## Pbcn-phase Hf0.75Zr0.25O2 with Al substituting 6.25% of the cations, compensated by O vacancies at 1.56% of O sites, no applied stress, one SQS realization with cell contents Hf23Zr7Al2O63
HSE06 on r2SCAN+rVV10 geometries results
remark: not checked against measurements
top of the occupied states relative to that of the polar Pca2_1 phase, anion-aligned: -0.26 eV
conduction-band offset relative to the polar Pca21 phase (anion-aligned): -0.05 eV